DFT results

Compound & Symmetry & System & Method & Remark & Result \\
\hline
intermediate of the gas-phase ligand exchange Ni(CH2CHCH2)Cp + Al(CH3)2Cl → NiCpCl + Al(CH2CHCH2)(CH3)2 & - & singlet, both breaking and forming bonds present & ωB97X-D3(BJ) & spin-contaminated & ΔS(298 K, 1 bar) relative to separated reactants -181.0 J/(mol K); Hirshfeld fragment charge (first reactant) 0.17 e; magnitude of the net spin population on the first reactant's atoms 0.01 \\
monoclinic HfO2 & P21/c & Tc on Hf's site, net spin 2 μB at charge -1 and 1 μB at charge -2 & r2SCAN meta-GGA & such barriers missed their lab check, and real ones can be far lower & electron capture barrier E$_{b}$ (classical, CCD, initial charge state q = -1) 0.02 eV; Marcus barrier height for electron trapping at the defect with charge -1 0.02 eV \\
amorphous TiO2 with 4.1 OH per nm² & - & reaction O-[C3H9Si]* + MoCl5 → O-MoCl4* + [C3H9Si]Cl at a full inhibitor layer of (dimethylamino)trimethylsilane (bound by SiMe3(NMe2) + H* → SiC3H9* + C2H7N; 3.4 per nm²), less one molecule per cell,, 1.46 nm² cell, gas at 10 Pa & transition-state theory on rev-vdW-DF2//r2SCAN+rVV10 & not checked against measurements; from a constrained structure, not a true saddle; one patch of a glass that a learned potential made; the separated products may be too high; the true top may be higher; with estimated vibrations & lg(r$_{net}$ / s⁻¹) per site, competing pathways excluded, T = 250 °C 2.7; lg(r$_{net}$ / s⁻¹) per site, competing pathways excluded, T = 400 °C 1.7; lg(r$_{net}$ / s⁻¹) per site, competing pathways excluded, T = 550 °C 1.2 \\
α-Al2O3 & R-3c & As on Al's site, charge +2 & DFT (PBEsol) & - & shortest As–O distance around As (×3) 1.82 Å; As–O bond-stretching force constant (3 nearest O neighbours) 10.9 eV/Å²; 4th to 6th shortest As–O interatomic distance 1.90 Å; radial spring constant between arsenic and the 4th to 6th closest oxygen atoms 5.2 eV/Å² \\